Simulation summary

- slab of Ge(110) whose top-layer atoms are each capped with one F, etch step (*Ge)(*GeF)GeF2 + HCl(g) → (*Ge)GeClF2 + *GeHF (HCl breaking the Ge-Ge chain bond; once the site has reacted with 1 F2), 1.36 nm² slab model: r²SCAN+rVV10 Ge-Cl distance at the transition state (a bond that the reaction forms) 2.47 Å, Ge-H distance at the transition state (a bond that the reaction forms) 2.18 Å, chlorine–hydrogen separation in the transition state for the bond that breaks 1.36 angstrom, TS bond distance of the Ge–Ge bond cleaved in the reaction 3.33 angstrom
- cubic AuAl2 (Fm-3m, #225), nickel diffusion via vacancies, substitutional on the Al site, paired with V_Al: DFT (r2SCAN) net atomic charge of Ni from Bader analysis, lowest-energy state -0.45 e, magnetic moment of the nickel atom in the minimum-energy configuration 0 μB, relaxation volume Ω_rel of the lowest-energy state -8.7 Å^3, nearest nickel-aluminum separation in the lowest-energy state 2.60 angstrom, nearest nickel-gold separation in the lowest-energy state 2.91 angstrom
- the transition state of the gas-phase protolysis MoO2Br2 + PH3 → MoO2(PH2)Br + HBr, singlet path: ωB97X-D3(BJ) breaking Mo–Br bond length 2.75 angstrom, Mo–Br Mayer BO (bond being broken) 0.51, breaking H–P bond length 1.84 angstrom, H–P Mayer BO (bond being broken) 0.31, interatomic distance R(Mo-P) of the incipient bond 2.53 angstrom, Mayer bond order between the bond-forming Mo and P atoms 0.85
- rutile GeO2 (P42/mnm) with F on 2.08% of the O sites (1.5×10²¹ cm⁻³), periodic array of neutral dopants, at the undoped r2SCAN lattice, no spin-orbit coupling: TASK on r²SCAN geometries (remark: the same calculation in HSE06 missed its lab check) Fermi level position with respect to the valence band edge (EF − Ev) 4.501 eV, increase in the optical absorption threshold energy 1.358 eV, m*e,opt 0.507 m₀, bare plasma frequency ωp 2.01 eV
- GeS2 (amorphous), one N2 molecule, transition-state structure in one cell's limiting constriction, whose centre lies 2.5 Å from the nearest atom of the undistorted network, shortest contact 2.93 Å from guest N to host S: r²SCAN+rVV10 (remark: a learned potential made the glass) largest harmonic wavenumber of the guest species with the host immobilized 2460 1/cm, harmonic vibrational frequency of the guest's 2nd highest mode with the glass atoms frozen 170 1/cm, 3rd highest guest harmonic frequency in the frozen-host approximation 160 1/cm, 4th highest harmonic frequency of the guest (host atoms fixed) 140 1/cm, 5th highest harmonic frequency of the guest (host atoms fixed) 120 1/cm
- rutile SnO2 (P4_2/mnm, #136), point defect Co_Sn, uncharged defect with 1 unpaired spin, mean over directions: r²SCAN + T-matrix and Boltzmann transport (remark: this method missed its lab check; leaves out scattering by the defect's spin or reorientation) lattice contribution to the thermal conductivity at 300 K with 1 × 10¹⁷ defects per cm³ 47.1 W/m-K, phonon thermal conductivity at 300 K and a defect density of 1 × 10¹⁸ cm⁻³ 47.0 W/m-K, phononic thermal conductivity at 300 K with 1 × 10¹⁹ defects per cubic centimetre 46.1 W/m-K, lattice contribution to the thermal conductivity at 300 K with 1 × 10²⁰ defects per cm³ 39.4 W/m-K, phonon thermal conductivity at 300 K and a defect density of 1 × 10²¹ cm⁻³ 22.5 W/m-K
- hexagonal NbN (P-6m2, #187), sodium impurity atoms dissolved, chemical potentials bounded by the elemental phases or spontaneous vacancy formation, competing compounds not considered: optB86b-vdW on r²SCAN geometries (remark: the same calculation in r2SCAN missed its lab check; a structure wasn't relaxed in its final electronic state; this route is in doubt) activation energy for Nb-vacancy-mediated diffusion at equilibrium under Nb-rich conditions, referenced to the most stable site 5.66 eV, N-rich equilibrium activation enthalpy of diffusion via V_Nb, with its most stable site as the zero of energy 2.98 eV
- surface reaction PH(ads) → H(ads) + P(ads) on Rh(100): RPBE//rev-vdW-DF2 (remark: not checked against measurements) reaction energy relative to isolated adsorbed species, without coadsorbate interactions -0.34 eV
- interstitial Rh atom in borosilicate glass with a B:Si ratio of 4:15, charge state 0, averaged over cells: DFT (r2SCAN) (remark: the glass is a bond-switching model) Bader atomic charge of Rh at the migration starting point 0.22 e, N↑ − N↓ in the initial state of migration 1 μB, shortest interatomic distance to Rh in the initial state of migration 2.10 angstrom, deformation energy of the glass, initial site of the hop 1.04 eV
- gas-phase silylation Co(Me-amd)2 + SiH4 → Co(Me-amd)(SiH3) + HMe-amd, HMe-amd: N,N'-dimethylacetamidine, Me-amd: N,N'-dimethylacetamidinate: transition-state theory with Eckart tunneling on r²SCAN-D4//ωB97X-D3(BJ) (remark: not checked against measurements) log₁₀ of the rate coefficient in cm³ molecule⁻¹ s⁻¹ at 100 °C in the high-pressure limit -22.5, log₁₀ of the rate coefficient in cm³ molecule⁻¹ s⁻¹ at 200 °C in the high-pressure limit -19.1, log₁₀ of the rate coefficient in cm³ molecule⁻¹ s⁻¹ at 300 °C in the high-pressure limit -17.6, log₁₀ of the rate coefficient in cm³ molecule⁻¹ s⁻¹ at 400 °C in the high-pressure limit -16.7
- the reaction Co(CH2CHCH2)(CO)3* → Co(CO)3* + CH2CHCH2* on Si-terminated CoSi2(111) precovered with 6.1 Co per nm², 1.49 nm² cell: RPBE//rev-vdW-DF2 (remark: the barrier may be far too high, as the path may not begin at the reactant's lowest pose; a lower path, on which other bonds change too, may exist; only an estimate, as no saddle converged) energy of the activated complex relative to the reactant in the gas phase 0.16 eV
- bare monoclinic HfO2(-111) slab, recoil ejection of O from the surface, O recoil of 16.11 eV, one trajectory, polar 50° from the outward normal, azimuth random among open directions, O outermost with 2 bonds to surface Hf atoms, 1.31 nm² cell, 0 K: r²SCAN molecular dynamics force pulling the O atom back toward the surface at 5.99 fs 4.92 eV/Å, force pulling the O atom back toward the surface at 13.85 fs 2.33 eV/Å, force pulling the O atom back toward the surface at 22.92 fs 1.28 eV/Å, force pulling the O atom back toward the surface at 33.45 fs 1.02 eV/Å, force pulling the O atom back toward the surface at 45.4 fs 0.85 eV/Å, force pulling the O atom back toward the surface at 59.94 fs 0.36 eV/Å
- bixbyite In2O3, Ga_In–N_O complex, ground-state structure at each charge state q: DFT (r2SCAN) (remark: not checked against measurements) relaxation volume of the defect with charge +1, electron chemical potential at the VBM -4.3 Å^3, defect relaxation volume in charge state +1 at EF = E_CBM 1.1 Å^3, minimum dE_f/dε over defect orientations for biaxial tensile strain in the (001) plane, q = +1, EF at the VBM -24 meV/%, biaxial strain coefficient of the defect formation energy ((001) plane, tensile positive), highest value over all orientations, charge state +1, Fermi energy at the valence-band edge 154 meV/%, strain sensitivity of the defect formation energy under [110] uniaxial tensile stress, signed minimum over orientations (q = +1, Fermi level at VBM) -67 meV/%, upper limit over orientations of the formation energy vs. tensile strain slope, uniaxial stress along [110], charge +1, Fermi energy at the valence band edge 94 meV/%
- zinc-blende Al0.67Sc0.33N co-doped with 8.33% Zn on the cation sublattice and 8.33% O on the anion sublattice, fully relaxed, single Al28Sc16Zn4N44O4 SQS: r²SCAN+rVV10 average volume per cation 23.45 Å^3
- cyclo[CCCH2CH2CCH(O)CH2CH2] adsorbed on Ir(100): optB88-vdW//rev-vdW-DF2 (remark: the same calculation in rev-vdW-DF2 missed its lab check) formation energy referenced to gas-phase H2O, CH4 and H2 6.18 eV
- an extra N atom in amorphous W36Si14N50, in one cell, at the highest saddle of the easiest endless path, with nearby atoms W 1.86, W 1.99, W 2.10, W 2.23 Å away: DFT (r2SCAN) (remark: a learned potential made the glass) net Bader charge of the nitrogen atom -1.42 e, approximate partial molar volume of nitrogen (per atom) 15.2 Å^3, maximum host-atom displacement (W atom) 0.48 angstrom
- 4H-SiC (P6_3mc, #186), Ga_Si–Va_C complex, 4H polytype, charge +1, on the C site with 4 Si at 1.89 Å and the Si site with 4 C at 1.89 to 1.90 Å, atom: C with 3 Si at 1.85 to 1.88 Å and 1 Ga at 1.97 Å, 2.0 Å from the defect: r²SCAN ΔSCF (remark: such values missed their lab check) C 1s core-level shift relative to the same site in the perfect crystal -0.02 eV, C 1s BE shift referenced to the mean over C sites in the pristine host 0.01 eV, initial-state contribution to the C 1s core-level shift relative to the same site in the perfect crystal 0.14 eV, final-state term of the C 1s CLS (referenced to the equivalent site in the defect-free bulk) -0.16 eV
- H at an interstitial site in amorphous In-Sn-Zn oxide (In:Sn:Zn = 3:1:2 at. ratio), 145-atom cell, configuration 3: HSE06 (relaxed in HSE06) (remark: a learned potential made the glass; not checked against measurements; the RPA puts such levels lower in energy) (+1/-1) transition level below the conduction band minimum (most stable site for each charge state, hydride only for charge -1) -1.23 eV, (+1/-1) charge transition level below the conduction band minimum, between the most stable site of each charge state -0.73 eV
- AlSb (F-43m) with Te on 1.56% of the Sb sites (2.7×10²⁰ cm⁻³), periodic array of neutral dopants, at the undoped r2SCAN+rVV10 lattice, no spin-orbit coupling: DFT (r2SCAN) (remark: not checked against measurements) doping-induced valence band edge shift (aligned at the host cores) -0.024 eV, band-unfolding weight of the VBM state 99 %, Te contribution to the valence band maximum 0.5 %, CBM shift upon doping, with host-core alignment -0.033 eV, band-unfolding weight of the CBM state 96 %, fraction of the conduction band edge state on tellurium 2.8 %
- hexagonal La2O3 (P-3m1, #164), point defect Zn_La, charge +2, spin 3/2, about C3v symmetry, nucleus: La with 7 O at 2.35 to 2.80 Å, 2.77 Å from the atom with the most spin, mean of 6 alike: PBEsol on HSE06 geometries (remark: a lower, rearranged state exists; the ground state is unsure; the isotropic part lacks core polarization) ¹³⁹La isotropic hyperfine coupling constant -5.11 MHz, anisotropic ¹³⁹La hyperfine coupling constant b (A∥ = a + 2b) -0.61 MHz
- ZnO, Cu_Zn–Mg_Zn complex, charge +1, spin 1, about C1 symmetry, nucleus: O with 1 Cu at 1.89 Å, 1 Mg at 1.97 Å and 2 Zn at 2.03 to 2.04 Å, 1.89 Å from the atom with the most spin: r²SCAN on HSE06 geometries (remark: the sign means little, as η is near 1) CQ(¹⁷O) 3.11 MHz
- gas-phase protolysis Pt(CH3)2(cod) + HN(CH3)2 → Pt(N(CH3)2)(CH3)(cod) + CH4, cod: 1,5-cyclooctadiene: PBE0-D3(BJ)//ωB97X-D3(BJ) (remark: the same calculation in ωB97M-V missed its lab check on transition metals' reaction enthalpies) ΔH_rxn at 298 K -3.3 kJ/mol
- interfacial Ag at coincident Mo(110)/w-AlN(000-1) (N-terminated), one solute per 0.84 nm² of interface, lattice-matched at 6:5 surface cells with a 19.5° twist, mismatch strain of 1.4% and -0.6% taken up by AlN: DFT (PBEsol) (remark: the same calculation in r2SCAN missed its lab check; an idealized interface, with no sites tried inside the AlN) Rice-Wang ΔW_sep per solute, solute retained on the cleaved Mo surface (< 0 embrittling) -0.77 eV
- cubic Y2O3, Si_Y–Si_Y complex, charge +1, spin 1/2, on the Y site with 6 O at a mean 2.28 Å and the Y site with 6 O at a mean 2.28 Å, about C1 symmetry, nucleus: Y with 6 O at 2.17 to 2.56 Å, with the most spin: r²SCAN on HSE06 geometries (remark: hardly checked against measurements for such a metal; this charge is never the stable one; the orbital term is left out, and may be large; the isotropic part lacks core polarization) ⁸⁹Y isotropic hyperfine coupling constant -107 MHz, A_dip(⁸⁹Y) (A∥ = A_iso + 2A_dip) -3.14 MHz